With r2SCAN meta-GGA, we obtain for CaSiP2 (space group I-42d) a calculated Kane energy of the transition across the least direct gap of 0.00 eV. Calculations on Cu3Ga3SiSe8 (space group P-4) with r2SCAN meta-GGA yield a calculated Kane energy of the transition across the least direct gap of 6.33 eV. Calculations on GeVO4 (space group I4_1md) with r2SCAN+U yield a calculated Kane energy of the transition across the least direct gap of 0.01 eV, a calculated height of the onset of absorption above the band gap of 0.30 eV, a birefringence at 589 nm of 0.050 and a refractive index at 589 nm of 2.90. With r2SCAN meta-GGA, we obtain for ordered Ge0.4375Si0.5625 (space group P1) a calculated Kane energy of the transition across the least direct gap of 0.00 eV.